{"compound": "Si(OCH₃)₄ + CH₃SH → Si(OCH₃)₃(SCH₃) + CH₃OH protolysis transition state in the gas phase", "system": "singlet-state reaction", "method": "ωB97X-D3(BJ)", "breaking Si–O bond length [angstrom]": 1.79, "MBO of the breaking Si–O bond": 0.77, "breaking H–S bond length [angstrom]": 1.77, "MBO of the breaking H–S bond": 0.40, "length of the developing silicon–sulfur bond [angstrom]": 2.57, "Mayer bond order (MBO) of the Si–S bond being formed": 0.61}
{"compound": "intermediate in the aqueous cleavage of the Si-O bond of Si(OH)3-OH by acid hydrolysis with H3O⁺", "system": "2 further explicit waters, etchant at 1 mol/L, associative path; at this point: adduct", "method": "B3LYP-D4/C-PCM", "internuclear distance of the scissile Si–O bond to the leaving group [angstrom]": 1.882}
{"compound": "second intermediate in the aqueous cleavage of the Si-O bond of SiF3-OGa(OH)2(H2O) (a cluster model of a silicate of Ga) by water (helped by H3PO4)", "system": "3 further explicit waters, etchant at 1 mol/L, associative path; at this point: adduct", "method": "B3LYP-D4/C-PCM", "internuclear distance of the scissile Si–O bond to the leaving group [angstrom]": 1.704}
{"compound": "the third transition state in the aqueous cleavage of the Si-O bond of Si(OSiH3)2(OH)-OH (a cluster model of SiO2) by H2PO4⁻", "system": "3 further explicit waters, etchant at 1 mol/L, associative path; at this point: Si-O breaks", "method": "B3LYP-D4/C-PCM", "internuclear distance of the scissile Si–O bond to the leaving group [angstrom]": 2.202, "magnitude of the imaginary vibrational frequency [cm^-1]": 108}